Computed values

Q: What does HSE06 give for rhombohedral Ca4RhAu3 (space group R-3m)?
A: The density of states within about 0.2 eV of the Fermi energy is 0.378 states/eV per atom.

Q: What does HSE06 give for a slab model of the (010) surface of Ru2Si (about 8 Å thick, with W for the outermost Ru)?
A: The density of states within about 0.2 eV of the Fermi energy is 0.521 states/eV per atom.

Task: estimate the TM result for the (001) monoclinic Sn3Se4 surface (space group C2/m) (18.6 Å film).
Answer: density of states within about 0.2 eV of the Fermi energy 0.371 states/eV per atom

Q: What does PBEsol give for the (110) tetragonal Ca3MgIn4 surface (space group P4/mmm) (13.1 Å film) (remark: doubtful: the cell's symmetry or starting geometry may have kept it from a lower structure)?
A: The density of states within about 0.2 eV of the Fermi energy is 0.428 states/eV per atom.